Computed values

r²SCAN predicts that rutile SnO2 (P42/mnm) (-1% uniaxial strain along [001]) (remark: without LO-TO splitting) has a top zone-centre optical mode of 767 cm-1. As measured, unstrained SnO2 (rutile, P42/mnm) has a highest zone-centre phonon of 782 cm⁻¹ (single crystal, B2g).